KNaSrSn in F-43m by AM05 -> hole conductivity effective mass (directional harmonic mean) 0.254 m_e